Computed values

crystal; system; theory; remark; total electron-impact ionization cross section at 10 eV [Å²]; total electron-impact ionization cross section at 12 eV [Å²]; total electron-impact ionization cross section at 15 eV [Å²]; total electron-impact ionization cross section at 20 eV [Å²]; total electron-impact ionization cross section at 30 eV [Å²]; total electron-impact ionization cross section at 50 eV [Å²]
gaseous SnH2Cl; name: chlorodihydridotin; binary-encounter-Bethe (BEB) theory on Hartree-Fock orbitals with an ωB97M-V threshold; not checked against measurements; 0.183; 0.493; 1.74; 3.88; 6.46; 8.05
gaseous Zr(SH)4; name: tetrakis(sulfanyl)zirconium; binary-encounter-Bethe (BEB) theory on Hartree-Fock orbitals with an ωB97M-V threshold; "not checked against measurements; Hartree-Fock's electronic state may differ from DFT's"; 0.0276; 1.00; 4.02; 9.09; 15.0; 19.0
gaseous SeH(vinyl); name: hydrido(vinyl)selenium; binary-encounter-Bethe (BEB) theory on Hartree-Fock orbitals with an ωB97M-V threshold; not checked against measurements; 0.339; 0.830; 2.08; 4.17; 6.99; 9.08
gaseous MgMe2; name: dimethylmagnesium; binary-encounter-Bethe (BEB) theory on Hartree-Fock orbitals with an ωB97M-V threshold; not checked against measurements; 0.259; 0.868; 2.11; 4.52; 7.41; 9.36